First-principles data

We ran SCAN+rVV10 on the (10-11) facet of intermetallic IrRh$_2$In$_4$ [No. 166] (11.5 Å thick layer) (remark: doubtful: it includes the strain energy of another functional's geometry) and found that its specific surface energy is 1.54 J/m^2.